* Na5AuP2 (space group P63/mmc): r²SCAN formation energy per atom -0.53 eV per atom